First-principles data

formula & symmetry & functional & vibrational Helmholtz free energy at 50 K [meV/atom] & vibrational Helmholtz free energy at 100 K [meV/atom] & vibrational Helmholtz free energy at 200 K [meV/atom] & vibrational Helmholtz free energy at 298 K [meV/atom] & vibrational Helmholtz free energy at 600 K [meV/atom] & vibrational Helmholtz free energy at 1000 K [meV/atom] \\
\hline
ordered CaTe$_{0.5}$Se$_{0.5}$ & R-3m & r2SCAN+rVV10 & 25 & 21 & -1 & -35 & -181 & -434 \\
Fe3VSe4 & P-4 & r2SCAN & 33 & 28 & 9 & -21 & -155 & -392 \\
K2FeC4O4 & Fddd & r2SCAN & 88 & 84 & 69 & 46 & -58 & -247 \\
ordered Ga$_{0.5}$Al$_{0.5}$Sb & R3m & r2SCAN+rVV10 & 31 & 27 & 6 & -25 & -164 & -407 \\